GeSi3 in #115, Ce on the Ge site, an ordered alloy by r2SCAN (remark: this charge state isn't settled) → closest cerium–silicon distance, charge state 0 2.79 angstrom, Ce dopant offset from the lattice site at q = 0 1.05 angstrom
gallium arsenide, sulfur–hydrogen complex (S_As–H_i), μ_tot(q = +2) = 0 μB, μ_tot(q = +1) = 1 μB, q = +2 in a metastable atomic configuration by r2SCAN (remark: one charge is never the lowest (negative U); the pair isn't bound at some charges) → generalized coordinate change ΔQ, charge states +2/+1 3.46 amu^½ Å, max. atomic displacement, +2/+1 0.34 angstrom
2H-WSe2 (P63/mmc) with V on 12.5% of the W sites (2.0×10²¹ cm⁻³), bulk layered crystal, periodic array of neutral dopants, at the undoped r2SCAN+rVV10 lattice, no spin-orbit coupling by LAK on r²SCAN+rVV10 geometries (remark: not checked against measurements; one dopant per cell can't show mixed charge states) → free-hole-to-acceptor ratio p/NA 1
bilayer of GaSe-type Ga2SSe (S-Ga-Ga-Se from the bottom) on H-MoTe2 with its upper layer shifted 7/12 of the cell's long diagonal from AbA AbbA stacking, sites lettered from the bottom, anions in capitals, strained to a common lattice, AbA BccB is at 1/3 by r²SCAN+rVV10 (remark: not checked against measurements) → energy relative to AbA BccB stacking 16.32 meV per unit cell, van der Waals gap (distance between facing atomic planes) 3.484 angstrom, potential step (top vacuum minus bottom vacuum) 266.6 mV
Ge(100) slab with S surface coverage of 9.4 atoms per square nanometre, built from the bare p(2×2) surface with buckled dimers, reaction S(g) → S(surface), 1.28 nm² slab cell by rev-vdW-DF2//r²SCAN+rVV10 (remark: r2SCAN+rVV10 missed its lab check on metals; a rebuilt layer, which a real surface needn't reach) → mean reaction energy between zero coverage and this coverage -4.02 eV
reaction Al(C2H5)2(EtCp)* → Al(C2H5)2* + (EtCp)* on Al/Ru-terminated RuAl(110) by harmonic transition-state theory on rev-vdW-DF2 (remark: this method missed its lab check on barriers) → log10 of the backward rate constant in site⁻¹ s⁻¹ at 300 °C and unit coverages 8.6, log10 γ at 300 °C, γ = reaction probability per gas-surface collision 0.0
amorphous In-Ga-Zn-O (In:Ga:Zn = 2:1:3), In atom (neighbours O at 2.12, 2.17, 2.17, 2.23, 2.32 and 2.53 Å; nearest metal In at 3.26 Å; 5.07 Å from the defect) at an O vacancy holding one H (charge 0; as H on metal; the missing O was bonded to 1 In and 2 Zn; nearest metals Zn at 1.9 Å, In at 2.2 Å, Zn at 2.2 Å, In at 2.8 Å and Zn at 3.1 Å) by r2SCAN (remark: not checked against measurements; a learned potential made the glass; it may ionize in a larger cell; this method's Ga and In couplings were 30 to 70% too small in two measured radicals; the isotropic part lacks core polarization; this form is never the stable one in HSE06) → ¹¹⁵In isotropic hyperfine coupling constant 100 MHz, ¹¹⁵In hyperfine coupling tensor principal component (smallest in magnitude) 99.0 MHz, ¹¹⁵In HFCC (intermediate-magnitude principal component) 99.0 MHz, largest-magnitude principal value of the ¹¹⁵In hyperfine tensor 102 MHz
amorphous In-Ga-Zn oxide (In:Ga:Zn = 1:3:6), O atom (bonded to 2 Ga and 1 Zn at 1.82 to 2.05 Å), defect-free, quenched sample 7 by LAK on r²SCAN geometries (remark: such values missed their lab check; a learned potential made the glass) → C_Q (e²qQ/h) of ¹⁷O 4.99 MHz
cubic ruthenium in Fm-3m, under uniaxial compression along [111], all other stress components relaxed by r2SCAN (remark: past the first instability in r2SCAN) → strain perpendicular to both the compression axis and [1-10] at 16% axial shortening 7.6 %
Si2H6* → 2 SiH3* reaction on silicon-terminated NbSi2(10-12) carrying a 3.9 nm⁻² N(CH3)2 precoverage, slab cell with a surface area of 1.53 nm² by optB88-vdW//rev-vdW-DF2 (remark: the same calculation in rev-vdW-DF2 missed its lab check on clean surfaces' barriers; the layer rearranges into a higher form than its reference, and a lower one may exist; an adsorbed state may be short-lived; an earlier saddle may be higher) → activation barrier relative to the adsorbed reactant 0.33 eV
an α-In2Se3-type monolayer of In2O3, in a form with sixfold metals and the middle anion centred (AbCaB), on its own relaxed lattice by r2SCAN (remark: not checked against measurements) → total energy referenced to the polar state -352.08 meV per 5-atom cell
bare α-quartz SiO2(0001), closed by siloxane bridges, reaction Sn(NMe2)4 → Sn(NMe2)3* + NMe2* (dissociative adsorption), in-plane supercell area 1.44 nm² by r²SCAN+rVV10 → net Bader charge of the reacting Si atom at the saddle point 3.27 e, net Bader charge of the reacting O atom at the saddle point -1.51 e, net Bader charge of the reacting Sn atom at the saddle point 2.24 e, net Bader charge of the reacting N atom at the saddle point -1.54 e
breakdown of RhH(CO)4* into RhH(CO)3* and CO* on an Rh(111) surface carrying a preadsorbed H layer of 9.9 atoms per nm², slab cell with a surface area of 1.01 nm² by harmonic transition-state theory on optB88-vdW//rev-vdW-DF2 (remark: the same calculation in rev-vdW-DF2 missed its lab check on clean surfaces' barriers; may be too fast, as any rise to the separated fragments isn't counted) → common logarithm of the reaction probability per surface collision from the gas phase at 300 °C, layer blocking not included 0.0
otherwise unpassivated GaSb(110) surface, reaction CH3* → CH2* + H* (decomposition of an adsorbed fragment; the group's H moves to a surface Ga atom that is two bonds from its site, and its C atom bonds to a surface Sb atom that is bonded to its site) at two bonded surface atoms (Ga-CH3 and Sb-H), in-plane supercell area 1.58 nm² by rev-vdW-DF2//r²SCAN+rVV10 (remark: not checked against measurements) → reaction energy ΔE 1.27 eV
gas-phase protolysis MgCp2 + HI → MgCpI + CpH by CCSD(T)//ωB97X-D3(BJ) → enthalpy change from reactants to products at 298 K -38.4 kJ mol⁻¹
wet-etch hydrolysis of the Si-O bond of Si(CH2SiH3)(OH)2-OSiH3 by water with H3PO4 as helper (cluster stand-in for a low-k film or silane monolayer), associative pathway, 3 additional explicit waters, etchant concentration 1 mol/L by r²SCAN-D4/SMD//B3LYP-D4 (remark: this method missed its lab check; the change with temperature is unreliable) → lg(k/s⁻¹) per bond from Eyring theory at 80 °C and c(etchant) = 1 mol/L -2.3, lg(k/s⁻¹) per bond from Eyring theory at 160 °C and c(etchant) = 1 mol/L -1.5
Ta_Cu substitutional defect at the θ-CuAl2 (211) twin interface, solute coverage 2.71 atoms/nm² by r2SCAN (remark: may include another fault beside the boundary; a lower, rearranged form isn't counted; the solute changed the boundary's structure) → shortest Ta–Al interatomic distance 2.46 angstrom, shortest Ta–Cu interatomic distance 2.54 angstrom, grain boundary expansion relative to the clean boundary, measured along the boundary normal 0.06 angstrom
clean rutile SnO2(110) slab, ordered monolayer of the carboxylic acid C12H22O2 (R-COOH → RCOO* + H*, R = undec-10-enyl, H* on a surface anion), grafting density 3.11 molecules/nm², 2 per simulation cell by BEEF-vdW on rev-vdW-DF2 geometries (remark: this kind of calculation missed its lab check; sensitive to the slab's thickness; such changes were mostly too negative) → vacuum level shift ΔE_vac on coating, excluding band bending -1.59 eV
wurtzite GaN in P63mc, Cd on Ga's site next to Si on Ga's site, in its lowest form at each charge by r2SCAN (remark: not checked against measurements) → defect relaxation volume for q = 0 2.9 Å3, strain derivative of the formation energy in charge state 0 under tensile biaxial strain in the (001) plane -66 meV/%, minimum ∂E_form/∂ε over orientations, uniaxial tension along [100] with lateral relaxation, charge state 0 -37 meV/%, maximum ∂E_form/∂ε over orientations, uniaxial tension along [100] with lateral relaxation, charge state 0 -13 meV/%
InGaZnO4 in the amorphous state, reaction Ga-O + HBr → Ga-Br + H-O of one molecule with one Ga-O bond, for one 1.87 Å Ga–O bond chosen for a low-energy transition state, attacked Ga bonded to 5 O, leaving O bonded to 2 Ga and 1 Zn at 115° and 123° to that bond by PBE0-D3(BJ) on r²SCAN+rVV10 geometries (remark: a learned potential made the glass) → calculated Eg (Γ point, unreacted cell without the molecule) 3.34 eV
cubic aluminum nitride in F-43m, mode I cleavage on (111), interlayer spacing 1.89 Å at the cut, Al termination on one face and N on the other by r²SCAN+rVV10 on r²SCAN geometries (remark: not checked against measurements; may depend on the slab's thickness) → ideal work of separation to form two surfaces relaxed with (1×1) periodicity 7.91 J/m^2, unrelaxed work of separation (both surfaces combined) 8.64 J/m^2
cubic platinum dialuminide in Fm-3m, B_i migration, stable configuration: substitutional B on the Pt sublattice plus the ejected Pt atom by r²SCAN+rVV10 on rescaled r²SCAN geometries (remark: not checked against measurements; the lowest interstitial has a host atom off its site, which may take a high barrier to reach; in the undisturbed crystal it would dissolve less, bind to vacancies much more strongly and perhaps move faster; reaching this path from the most stable site may cost more) → migration barrier for 3D diffusion without ZPE correction 1.52 eV, Em for 3D diffusion (incl. r2SCAN ZPE) 1.55 eV
antipolar orthorhombic (Pbca) ZrO2 doped with 12.5 cat.% Sc, charge-compensated by oxygen vacancies on 3.12% of the O sites, epitaxially strained to the (001) plane of the polar phase at +2% biaxial strain, in its own lowest-energy orientation, single Zr28Sc4O62 SQS by HSE06 on r²SCAN+rVV10 geometries (remark: not checked against measurements; the polar phase is strongly distorted) → total energy relative to the ferroelectric orthorhombic (Pca2_1) film -6.6 meV per formula unit
c-boron nitride, boron-site vacancy (V_B), net magnetization 2 μB (q = -1), 1 μB (q = -2) by r²SCAN + one-dimensional multiphonon theory with HSE06 coupling (remark: the carrier changes its orbital on the way; from an extrapolated curve; other routes probably dominate; such values missed their lab check badly, and real capture can be far faster) → hole trapping cross-section at 300 K, direct multiphonon mechanism, trap charge -2 before capture 3.1e-22 cm²
the aqueous cleavage of the B-O bond of B(OH)F-OSi(OH)3 (a cluster model of borosilicate glass) by HF2⁻ with NH4⁺, 3 further explicit waters, etchant at 1 mol/L, its parts already together, associative path by ωB97M-V/SMD//B3LYP-D4 (remark: this method missed its lab check; no saddle was found, so a constrained structure stands in for it) → electronic energy of the third transition state (B–O bond breaking) with respect to the separated reactants -42.2 kJ mol⁻¹
V adatom on freestanding 1H-MoS2 (monolayer) with one Mo atom substituted by Re by rev-vdW-DF2 on r²SCAN+rVV10 geometries (remark: the same calculation in r2SCAN+rVV10 missed its lab check; a lower state that displaces an atom of the sheet isn't counted) → −ΔE_ads at the most stable site, relative to the free atom 3.90 eV, relative energy of the deepest site (zero: adatom on pristine sheet) -1.24 eV
P6_3mc GaN with a substitutional Sn_N concentration of 6.1×10²⁰ cm⁻³ (1.39% of N sites), periodic charge-neutral doping, pristine r2SCAN lattice constants, SOC not included by r2SCAN (remark: not checked against measurements) → ΔEV on doping (host-core aligned) -0.055 eV, unfolded weight at the valence band edge Ev 82 %, Sn share of the VB edge 0.5 %, VB edge exchange splitting (minority spin minus majority spin) 0.007 eV, CBM energy of the doped crystal relative to the pristine CBM, after alignment at the host cores 0.041 eV, CBM spectral weight 95 %
N migration at Cu(100) (toward the bulk), 5.1 N/nm² (3/cell), weakest-bound adatom, surface → subsurface (≤ 2.15 Å deep), most stable site of each, rest on the surface by rev-vdW-DF2 + harmonic transition-state theory (remark: not checked against measurements; metastable, as a structure with two adatoms bonded lies lower) → log10 k (k in s⁻¹) at 200 °C -1.6, log10 k (k in s⁻¹) at 300 °C 1.0, log10 k (k in s⁻¹) at 400 °C 2.7
Si-N bond breaking by OH⁻(aq) in SiCN modeled as a SiF3-N(CH3)SiH3 cluster, associative pathway, 3 additional explicit waters, etchant concentration 1 mol/L by ωB97M-V/SMD//B3LYP-D4 (remark: this method missed its lab check; ωB97M-V's Si-N barriers are far below those from measured etch rates) → gas-phase electronic contribution to the activation free energy at 25 °C 80.8 kJ mol⁻¹, solvation part of ΔG_act (continuum model, T = 25 °C) -15.6 kJ mol⁻¹, zero-point vibrational energy (ZPVE) contribution to the Gibbs energy of activation at 25 °C -15.4 kJ mol⁻¹, thermal enthalpy term ΔH‡_therm of the Gibbs energy of activation at 25 °C -1.0 kJ mol⁻¹, entropic barrier −TΔS‡ at 25 °C 0.3 kJ mol⁻¹
theta-alumina in C2/m, diffusion of aluminum-site hafnium via aluminum vacancies, path: the lowest for long-range travel along one line, charge -2 by HSE06 (remark: a rival form or path lies close; not checked against measurements) → migration volume (positive if pressure raises the barrier) 0.3 Å3, biaxial strain sensitivity of the activation energy for migration, (001) plane, tension positive 56 meV/%, strain derivative of the migration barrier for uniaxial stress along [100] (tensile strain positive) 3 meV/%
ligand-exchange equilibrium [La(H2O)9]³⁺ + SO4²⁻ ⇄ [La(SO4)(H2O)8]⁺ + H2O in aqueous medium, ligand, in any protonation state: sulfate by PBE0-D3(BJ)/SMD//B3LYP-D4 with no outer waters (remark: the same calculation in ωB97M-V/SMD missed its lab check; the method's mean absolute error on like measurements is 10.0 log units) → log10 of the stability constant at 25 °C 9.0
monoclinic hafnium oxide in P21/c, barium–strontium complex (Ba_Hf–Sr_Hf), lowest-energy configuration for each charge state by HSE06 (remark: the pair may not be bound; its two charges lie on unlike sites or axes; not checked against measurements) → transition level (2-/4-) above Ev 2.25 eV, pressure coefficient of the (-2/-4) charge transition level with respect to the valence band edge -21 meV/GPa, pressure coefficient of the depth of the (-2/-4) charge transition level below the conduction band edge 22 meV/GPa